Simulation summary

r2SCAN shifted to the HSE06 gap+SOC gives AgBiNa2 (Cmcm) a static index of refraction (electronic only) of 3.76, a clamped-ion dielectric permittivity ε(∞) of 14.1, a n(589 nm) of 3.67, an optical birefringence (λ → ∞) of 1.007, a birefringence at a wavelength of 589 nm of 1.060 and a direct optical absorption onset E_onset at 1 μm⁻¹ of 0.82 eV.
r²SCAN gives Mn4MoTi5 (P4/mmm) an EFG tensor eigenvalue Vzz for Mo of 3.79 ×10²¹ V/m², a (Vxx − Vyy)/Vzz at the Mo site of 0.00, a Mo quadrupolar coupling constant CQ (absolute value) of 2.02 MHz and a highest Mo NQR frequency of 0.605 MHz.